Simulation summary

DFT-r2SCAN gives a (11-20)-oriented SrCaNI surface (space group R-3m, no. 166) (9.6 Å film) an electron affinity of 1.97 eV.

DFT-PBEsol gives a (101)-oriented Nb4CrSi3 surface (space group I4/mcm, no. 140) (4.4 Å film) a work function of 4.24 eV.